Computed values

* WSeTe (P-3m1), -1% (0001) biaxial strain: r2SCAN+D3(BJ) strain energy 2.947 meV per atom, average in-plane stress (tensile positive) -2.036 GPa